{"compound": "monoclinic Bi2La4SbP", "space_group": "P2/m", "method": "r2SCAN+rVV10", "principal component of the electric field gradient at the antimony site [×10²¹ V/m²]": -0.96, "antimony electric field gradient (EFG) asymmetry parameter": 0.65, "Sb NQCC (absolute value) [MHz]": 12.7, "highest nuclear quadrupole resonance frequency of antimony [MHz]": 3.55, "principal component of the electric field gradient at the phosphorus site [×10²¹ V/m²]": -0.35, "phosphorus electric field gradient (EFG) asymmetry parameter": 0.77}
{"compound": "Re2Al", "space_group": "I4/mmm", "method": "r2SCAN", "lightness in the CIE L*a*b* color space": 74, "CIELAB a*": 2, "CIELAB b*": -3, "chroma in the CIE L*a*b* colour space": 4}
{"compound": "Ag2CuHgF6", "space_group": "P21/c", "method": "r2SCAN+U", "local magnetic moment on Cu [μB]": 0.79}
{"compound": "monoclinic Pt2Te", "space_group": "C2/m", "method": "r2SCAN", "reflectance at a wavelength of 450 nm [%]": 57, "reflectance at a wavelength of 550 nm [%]": 61, "reflectance at a wavelength of 633 nm [%]": 63, "reflectance at a wavelength of 650 nm [%]": 64}